Density: theory against experiment

V5S8 (C2/m). Calculations give 3.76 g/cm³ with r²SCAN, 3.82 g/cm³ with r2SCAN+rVV10 and 4.21 g/cm³ with PBEsol. Experiment gives 3.9 g/cm³ (single crystal, F2/m setting, measured density).

Gadox (Gd2O2S). Calculations give 7.541 g/cm³ with PBEsol, 7.33 g/cm³ with r²SCAN and 7.25 g/cm³ with PBE. In the lab it is 7.3 g/cm³ (Tb-activated phosphor) and 7.34 g/cm³.

mackinawite (FeS) (P4/nmm). Calculations give 3.74 g/cm³ with r²SCAN, 3.97 g/cm³ with r2SCAN+rVV10 and 3.85 g/cm³ with BEEF-vdW. In the lab it is 4.3 g/cm³ (mackinawite, natural mineral, minor Ni, calculated from X-ray cell).

YbH3 (Fm-3m). Calculations give 9.04 g/cm³ with r²SCAN. Measurements give 8.33 g/cm³ (fcc).